{"formula": "ordered In0.875Ga0.125P0.625Sb0.375", "sg": "No. 160", "case": "-0.75% equibiaxial strain in (0001)", "xc": "MACE-MPA-0+D3(BJ) (machine-learned potential)", "energy difference ΔE with respect to the unstrained lattice [meV/atom]": 1.051, "avg. in-plane stress (+ = tension) [GPa]": -0.803}
{"formula": "KMn2F7", "sg": "Cmmm", "xc": "DFT (LDA)", "calculated band-gap energy [eV]": 0.00}